Computed values

With r2SCAN+rVV10, we obtain for wurtzite GaN co-doped with Li (12.5% of cation sites) and Nb (12.5% of cation sites) (fully relaxed, one Ga$_{36}$Li$_6$Nb$_6$N$_{48}$ SQS, uniform switching through the layered hexagonal (P6_3/mmc) structure) a mean anion displacement relative to the cations of 1.136 Å and an average effective charge carried by an anion during switching of -2.98 e.

Calculations on Pca2_1 ZrO$_2$:Mo with 12.5% Mo and 6.25% charge-compensating vacancies, both on the cation sublattice (zero stress, single Zr$_{26}$Mo$_4$O$_{64}$ SQS, homogeneous polarization switching via the tetragonal phase) with r2SCAN+rVV10 (remark: the tetragonal structure is distorted) yield a mean anion displacement relative to the cations of 0.443 Å and an average effective charge carried by an anion during switching of -1.98 e.